Computed values

At the r2SCAN+rVV10 level, orthorhombic BaSrMgSe₃ [Pnma] shows a mean Bader effective charge QB of Ba of 1.45 e, a mean Bader effective charge QB of Sr of 1.53 e, a mean Bader effective charge QB of Mg of 1.64 e and a mean Bader effective charge QB of Se of -1.54 e.
According to r2SCAN meta-GGA, orthorhombic Ca₃GaAlGe₂ [Imm2] has a mean Bader effective charge QB of Ca of 1.37 e, a mean Bader effective charge QB of Ga of -1.12 e, a mean Bader effective charge QB of Al of 0.92 e and a mean Bader effective charge QB of Ge of -1.95 e.
At the r2SCAN+U level, tetragonal CuGaRhO₄ [P4₁22] shows a mean Bader effective charge QB of Cu of 1.16 e, a mean Bader effective charge QB of Ga of 1.97 e, a mean Bader effective charge QB of Rh of 1.39 e and a mean Bader effective charge QB of O of -1.13 e.
At the r2SCAN meta-GGA level, monoclinic Mg₂RhAu₃ [Pm] shows a mean Bader effective charge QB of Mg of 1.62 e, a mean Bader effective charge QB of Rh of -0.68 e and a mean Bader effective charge QB of Au of -0.85 e.
According to r2SCAN meta-GGA, Hf3V2Ga6 [Pmmn] has a mean Bader effective charge QB of Hf of 1.33 e, a mean Bader effective charge QB of V of 0.56 e and a mean Bader effective charge QB of Ga of -0.85 e.
According to r2SCAN meta-GGA, monoclinic La₂Pd₆AuB [C2/m] has a mean Bader effective charge QB of La of 1.64 e, a mean Bader effective charge QB of Pd of -0.47 e, a mean Bader effective charge QB of Au of -0.71 e and a mean Bader effective charge QB of B of 0.24 e.
At the r2SCAN meta-GGA level, monoclinic TbMoO₄F [P2₁/c] shows a mean Bader effective charge QB of Tb of 2.33 e, a mean Bader effective charge QB of Mo of 2.77 e, a mean Bader effective charge QB of O of -1.08 e and a mean Bader effective charge QB of F of -0.80 e.
At the r2SCAN+rVV10 level, monoclinic Sc₂TiTe₄ [C2/m] shows a mean Bader effective charge QB of Sc of 1.65 e, a mean Bader effective charge QB of Ti of 1.30 e and a mean Bader effective charge QB of Te of -1.15 e.
According to r2SCAN meta-GGA, orthorhombic LaNi₄Ga [Cmmm] has a mean Bader effective charge QB of La of 1.41 e, a mean Bader effective charge QB of Ni of -0.36 e and a mean Bader effective charge QB of Ga of 0.03 e.
At the r2SCAN meta-GGA level, manganoquadratite (AgMnAsS₃) shows a mean Bader effective charge QB of Ag of 0.48 e, a mean Bader effective charge QB of Mn of 1.27 e, a mean Bader effective charge QB of As of 0.88 e and a mean Bader effective charge QB of S of -0.88 e.
According to r2SCAN meta-GGA, tetragonal Li₄RhH₄ [I4/m] has a mean Bader effective charge QB of Li of 0.86 e, a mean Bader effective charge QB of Rh of -0.98 e and a mean Bader effective charge QB of H of -0.62 e.
At the r2SCAN meta-GGA level, Nb5Cu4Ge4 [I4/m] shows a mean Bader effective charge QB of Nb of 0.88 e, a mean Bader effective charge QB of Cu of -0.14 e and a mean Bader effective charge QB of Ge of -0.97 e.
At the r2SCAN meta-GGA level, hexagonal Zr₆IrP₂ [P6̄2m] shows a mean Bader effective charge QB of Zr of 1.10 e, a mean Bader effective charge QB of Ir of -2.65 e and a mean Bader effective charge QB of P of -1.99 e.
According to r2SCAN meta-GGA, high cristobalite (SiO₂) has a mean Bader effective charge QB of Si of 3.38 e and a mean Bader effective charge QB of O of -1.69 e.
According to r2SCAN+rVV10, Y5PSe5 [C2/m] has a mean Bader effective charge QB of Y of 1.83 e, a mean Bader effective charge QB of P of -2.06 e and a mean Bader effective charge QB of Se of -1.42 e.
At the r2SCAN+U level, triclinic FeCr₂Ti₃(PO₄)₆ [P1] shows a mean Bader effective charge QB of Fe of 1.60 e, a mean Bader effective charge QB of Cr of 1.60 e, a mean Bader effective charge QB of Ti of 2.48 e, a mean Bader effective charge QB of P of 3.90 e and a mean Bader effective charge QB of O of -1.48 e.
According to r2SCAN meta-GGA, Ag5O2(PO4)2 [P-1] has a mean Bader effective charge QB of Ag of 1.02 e, a mean Bader effective charge QB of P of 3.84 e and a mean Bader effective charge QB of O of -1.28 e.
At the r2SCAN+rVV10 level, monoclinic Cs₃Ge₂S₄ [C2/c] shows a mean Bader effective charge QB of Cs of 0.81 e, a mean Bader effective charge QB of Ge of 0.83 e and a mean Bader effective charge QB of S of -1.02 e.
At the r2SCAN meta-GGA level, tetragonal Np(P₂S₆)₂ [I4₁/a] shows a mean Bader effective charge QB of Np of 2.09 e, a mean Bader effective charge QB of P of 1.62 e and a mean Bader effective charge QB of S of -0.71 e.
At the r2SCAN+rVV10 level, triclinic C₈H₁₀N₂O₄ [P1̄] shows a mean Bader effective charge QB of C of 0.60 e, a mean Bader effective charge QB of H of 0.28 e, a mean Bader effective charge QB of O of -1.24 e and a mean Bader effective charge QB of N of -1.34 e.
At the r2SCAN+U level, tetragonal KCuCl₂F [I4/mcm] shows a mean Bader effective charge QB of K of 0.87 e, a mean Bader effective charge QB of Cu of 1.21 e, a mean Bader effective charge QB of Cl of -0.67 e and a mean Bader effective charge QB of F of -0.74 e.
According to r2SCAN+U, ZnTi2(PO4)3 [R-3c] has a mean Bader effective charge QB of Zn of 1.48 e, a mean Bader effective charge QB of Ti of 2.34 e, a mean Bader effective charge QB of P of 3.90 e and a mean Bader effective charge QB of O of -1.49 e.
At the r2SCAN meta-GGA level, ScCo2Al [Fm-3m] shows a mean Bader effective charge QB of Sc of 1.45 e, a mean Bader effective charge QB of Co of -1.43 e and a mean Bader effective charge QB of Al of 1.41 e.
At the r2SCAN meta-GGA level, YAgZn4 [P6/mmm] shows a mean Bader effective charge QB of Y of 1.66 e, a mean Bader effective charge QB of Ag of -0.42 e and a mean Bader effective charge QB of Zn of -0.31 e.
According to r2SCAN meta-GGA, MnTiNbSe4 [P1] has a mean Bader effective charge QB of Mn of 1.15 e, a mean Bader effective charge QB of Ti of 1.54 e, a mean Bader effective charge QB of Nb of 1.41 e and a mean Bader effective charge QB of Se of -1.03 e.
According to r2SCAN meta-GGA, orthorhombic La₂Mg₄RhPd [Amm2] has a mean Bader effective charge QB of La of 1.16 e, a mean Bader effective charge QB of Mg of 0.98 e, a mean Bader effective charge QB of Rh of -3.29 e and a mean Bader effective charge QB of Pd of -2.94 e.
At the r2SCAN+U+rVV10 level, MnNbOF5·4H2O [P21] shows a mean Bader effective charge QB of Mn of 1.63 e, a mean Bader effective charge QB of Nb of 3.01 e, a mean Bader effective charge QB of O of -1.20 e, a mean Bader effective charge QB of H of 0.63 e and a mean Bader effective charge QB of F of -0.74 e.
At the r2SCAN meta-GGA level, monoclinic SrPd(PO₄)₂ [C2/c] shows a mean Bader effective charge QB of Sr of 1.73 e, a mean Bader effective charge QB of Pd of 1.68 e, a mean Bader effective charge QB of P of 3.86 e and a mean Bader effective charge QB of O of -1.39 e.
At the r2SCAN+U level, monoclinic Zn₃Fe₃(AsO₄)₄ [P2₁/c] shows a mean Bader effective charge QB of Zn of 1.42 e, a mean Bader effective charge QB of Fe of 1.51 e, a mean Bader effective charge QB of As of 2.83 e and a mean Bader effective charge QB of O of -1.26 e.
At the r2SCAN meta-GGA level, trigonal BaCaZn₂Si₂ [P3̄m1] shows a mean Bader effective charge QB of Ba of 1.24 e, a mean Bader effective charge QB of Ca of 1.41 e, a mean Bader effective charge QB of Zn of -0.18 e and a mean Bader effective charge QB of Si of -1.14 e.
At the r2SCAN meta-GGA level, La4Au2In5 [P2/m] shows a mean Bader effective charge QB of La of 1.39 e, a mean Bader effective charge QB of Au of -1.25 e and a mean Bader effective charge QB of In of -0.61 e.
At the r2SCAN meta-GGA level, NaTl3Be2F8 [P-3m1] shows a mean Bader effective charge QB of Na of 0.91 e, a mean Bader effective charge QB of Tl of 0.89 e, a mean Bader effective charge QB of Be of 1.78 e and a mean Bader effective charge QB of F of -0.89 e.